First-principles data

- first transition state in the aqueous cleavage of the Zr-O bond of Zr(OH)3-OSi(OH)3 (a cluster model of a silicate of Zr) by F⁻, 3 further explicit waters, etchant at 1 mol/L, a path on which the metal first binds the new group; at this point: Zr-F forms: B3LYP-D4/C-PCM Zr-O distance (bond to the leaving group) 2.014 Å, magnitude of the imaginary frequency 101 cm-1, Zr-F distance (forming bond) 3.094 Å, angle between the forming bond and the bond to the leaving group 74 degrees
- third transition state in the aqueous cleavage of the Zr-O bond of Zr(OH)2F-OZr(OH)3 (a cluster model of ZrO2) by HF with H3O⁺, 3 further explicit waters, etchant at 1 mol/L, its parts already together, a path on which the metal first binds the new group; at this point: 2 H transfers: B3LYP-D4/C-PCM Zr-O distance (bond to the leaving group) 2.282 Å, magnitude of the imaginary frequency 564 cm-1
- the transition state in the aqueous cleavage of the Zr-O bond of Zr(OH)3-OZr(OH)3 (a cluster model of ZrO2) by water (helped by NH3), 3 further explicit waters, etchant at 1 mol/L, hydrolysis; at this point: Zr-O breaks: B3LYP-D4/C-PCM Zr-O distance (bond to the leaving group) 3.136 Å, magnitude of the imaginary frequency 103 cm-1
- gaseous Zr(OMe)3(SMe): PBE0-D3(BJ) Zr-O distance (centre to ligand) 1.909 Å, Zr-S distance (centre to ligand) 2.464 Å, intrinsic atomic orbital charge on the central Zr 1.48 e, Bader charge on the central Zr 2.53 e
- third transition state in the aqueous cleavage of the Zr-O bond of Zr(OH)3-OSi(OH)3 (a cluster model of a silicate of Zr) by F⁻, 3 further explicit waters, etchant at 1 mol/L, a path on which the metal first binds the new group; at this point: Zr-O breaks: B3LYP-D4/C-PCM Zr-O distance (bond to the leaving group) 3.442 Å, magnitude of the imaginary frequency 46 cm-1
- 2nd intermediate in Zr-O cleavage with HF2⁻(aq) as the etching species and the Zr(OH)3-OZr(OH)3 cluster standing in for ZrO2, 3 further explicit waters, etchant at 1 mol/L, a path on which the metal first binds the new group; at this point: with the bond whole and a new group other than water on the metal: B3LYP-D4/C-PCM Zr-O distance (bond to the leaving group) 2.025 Å
- second transition state in the aqueous cleavage of the Zr-O bond of Zr(OH)3-OSi(OH)3 (a cluster model of a silicate of Zr) by HF2⁻, 3 further explicit waters, etchant at 1 mol/L, a path on which the metal first binds the new group; at this point: Zr-F forms: B3LYP-D4/C-PCM Zr-O distance (bond to the leaving group) 2.021 Å, magnitude of the imaginary frequency 87 cm-1, Zr-F distance (forming bond) 3.087 Å, angle between the forming bond and the bond to the leaving group 74 degrees
- the second transition state in the aqueous cleavage of the Zr-O bond of Zr(OH)3-OZr(OH)3 (a cluster model of ZrO2) by HF2⁻ with NH4⁺, 3 further explicit waters, etchant at 1 mol/L, its parts already together, a path on which the metal first binds the new group; at this point: 2 H transfers: B3LYP-D4/C-PCM Zr-O distance (bond to the leaving group) 2.150 Å, magnitude of the imaginary frequency 180 cm-1
- the third intermediate in the aqueous cleavage of the Zr-O bond of ZrF3-OZr(OH)3 (a cluster model of ZrO2) by H2O2 (keeping its O-O bond), 3 further explicit waters, etchant at 1 mol/L, a path on which the metal first binds the new group; at this point: with the bond whole and a new group other than water on the metal: B3LYP-D4/C-PCM Zr-O distance (bond to the leaving group) 2.172 Å
- aqueous Zr(OH)2F-OZr(OH)3, before any attack on the bond shown by the dash: B3LYP-D4/C-PCM Zr-O distance (bond to the leaving group) 1.962 Å
- gaseous ZrOBr, name: bromooxozirconium: ωB97X-D3(BJ) Zr-O distance 1.719 Å, Zr-Br distance 2.505 Å, Br-Zr-O angle 112 degrees
- gaseous Zr(OEt)⁻, triplet, anion of: ethoxozirconium: ωB97X-D3(BJ) Zr-O distance 1.961 Å
- third transition state in the aqueous cleavage of the Zr-O bond of Zr(OH)2F-OZr(OH)3 (a cluster model of ZrO2) by H2O2 (keeping its O-O bond), 3 further explicit waters, etchant at 1 mol/L, a path on which the metal first binds the new group; at this point: Zr-O breaks: B3LYP-D4/C-PCM Zr-O distance (bond to the leaving group) 3.448 Å, magnitude of the imaginary frequency 63 cm-1
- second intermediate in the aqueous cleavage of the Zr-O bond of ZrF3-OZr(OH)3 (a cluster model of ZrO2) by HF with H3O⁺, 3 further explicit waters, etchant at 1 mol/L, its parts already together, a path on which the metal first binds the new group; at this point: with the bond whole and a new group other than water on the metal: B3LYP-D4/C-PCM Zr-O distance (bond to the leaving group) 2.402 Å
- transition state in the aqueous cleavage of the Zr-O bond of Zr(OH)3-OSi(OH)3 (a cluster model of a silicate of Zr) by water, 3 further explicit waters, in pure water, hydrolysis; at this point: Zr-O breaks: B3LYP-D4/C-PCM Zr-O distance (bond to the leaving group) 3.195 Å, magnitude of the imaginary frequency 92 cm-1
- gaseous Zr(OtBu), name: (tert-butoxo)zirconium: ωB97X-D3(BJ) Zr-O distance 1.855 Å
- gaseous Zr(OiPr)⁺, triplet, cation of: isopropoxozirconium: ωB97X-D3(BJ) Zr-O distance 1.809 Å
- gaseous Zr(OMe)3(OiPr): PBE0-D3(BJ) Zr-O distance (centre to ligand) 1.925 Å, intrinsic atomic orbital charge on the central Zr 1.60 e, Bader charge on the central Zr 2.65 e
- the second transition state in the aqueous cleavage of the Zr-O bond of Zr(OH)3-OZr(OH)3 (a cluster model of ZrO2) by two HF, 3 further explicit waters, etchant at 1 mol/L, its parts already together, a path on which the metal first binds the new group; at this point: Zr-F forms and 2 H transfers: B3LYP-D4/C-PCM Zr-O distance (bond to the leaving group) 2.179 Å, magnitude of the imaginary frequency 71 cm-1, Zr-F distance (forming bond) 3.178 Å, angle between the forming bond and the bond to the leaving group 73 degrees
- transition state of the gas-phase reaction Zr(N(CH3)2)4 + HOSiH2OSiH2OH → Zr(OSiH2OSiH2OH)(N(CH3)2)3 + HN(CH3)2, singlet path; path: proton relay through the neighboring OH; second reactant: a molecular model of a pair of neighbouring silanols; surface modeled: silica: ωB97X-D3(BJ) Zr-O distance (forming bond) 2.43 Å, Zr-O Mayer bond order (forming bond) 0.25, H-N distance (forming bond) 1.46 Å, H-N Mayer bond order (forming bond) 0.30, H-O distance (forming bond) 1.86 Å, H-O Mayer bond order (forming bond) 0.11
- second transition state of Zr-O bond breaking during aqueous etching of ZrO2 with HCl (modeled by the ZrF3-OZr(OH)3 cluster), 3 further explicit waters, etchant at 1 mol/L, its parts already together, a path on which the metal first binds the new group; at this point: Zr-O breaks: B3LYP-D4/C-PCM Zr-O distance (bond to the leaving group) 3.219 Å, magnitude of the imaginary frequency 74 cm-1
- 1st TS of Zr-O scission in ZrO2 wet etching (etchant HBr, water solvent, cluster model Zr(OH)3-OZr(OH)3), 3 further explicit waters, etchant at 1 mol/L, its parts already together, a path on which the metal first binds the new group; at this point: Zr-Br forms: B3LYP-D4/C-PCM Zr-O distance (bond to the leaving group) 2.100 Å, magnitude of the imaginary frequency 44 cm-1, Zr-Br distance (forming bond) 3.780 Å, angle between the forming bond and the bond to the leaving group 56 degrees
- third intermediate in the aqueous cleavage of the Zr-O bond of Zr(OH)3-OSi(OH)3 (a cluster model of a silicate of Zr) by H2O2 (keeping its O-O bond), 3 further explicit waters, etchant at 1 mol/L, a path on which the metal first binds the new group; at this point: with the bond whole and a new group other than water on the metal: B3LYP-D4/C-PCM Zr-O distance (bond to the leaving group) 2.578 Å
- the intermediate in the aqueous cleavage of the Zr-O bond of Zr(OH)3-OZr(OH)3 (a cluster model of ZrO2) by HF, 3 further explicit waters, etchant at 1 mol/L, a path on which the metal first binds the new group; at this point: with the bond whole and a new group other than water on the metal: B3LYP-D4/C-PCM Zr-O distance (bond to the leaving group) 2.159 Å, Zr-F distance (new bond) 2.009 Å, angle between the new bond and the bond to the leaving group 159 degrees
- intermediate of the Zr(OH)3-OZr(OH)3 + NH3 reaction (ZrO2 cluster model, Zr–O cleavage, in water), 3 further explicit waters, etchant at 1 mol/L, a path on which the metal first binds the new group; at this point: with the bond whole and a new group other than water on the metal: B3LYP-D4/C-PCM Zr-O distance (bond to the leaving group) 2.222 Å, Zr-N distance (new bond) 2.417 Å, angle between the new bond and the bond to the leaving group 83 degrees
- gaseous ZrOCl2⁺, doublet, cation of: dichlorooxozirconium: ωB97X-D3(BJ) Zr-O distance 1.916 Å, Zr-Cl distance (center to ligand) 2.254 Å, Cl-Zr-Cl angle 115 degrees, Cl-Zr-O angle 108 degrees
- first transition state in the aqueous cleavage of the Zr-O bond of Zr(OH)3-OZr(OH)3 (a cluster model of ZrO2) by two HF, 3 further explicit waters, etchant at 1 mol/L, its parts already together, a path on which the metal first binds the new group; at this point: Zr-F forms and H transfer: B3LYP-D4/C-PCM Zr-O distance (bond to the leaving group) 2.051 Å, magnitude of the imaginary frequency 416 cm-1, Zr-F distance (forming bond) 2.832 Å, angle between the forming bond and the bond to the leaving group 54 degrees
- gaseous Zr(OMe)4: PBE0-D3(BJ) Zr-O distance (centre to ligand) 1.925 Å, intrinsic atomic orbital charge on the central Zr 1.61 e, Bader charge on the central Zr 2.65 e
- third intermediate in the aqueous cleavage of the Zr-O bond of Zr(OH)3-OZr(OH)3 (a cluster model of ZrO2) by HF2⁻, 3 further explicit waters, etchant at 1 mol/L, a path on which the metal first binds the new group; at this point: with the bond whole and a new group other than water on the metal: B3LYP-D4/C-PCM Zr-O distance (bond to the leaving group) 2.148 Å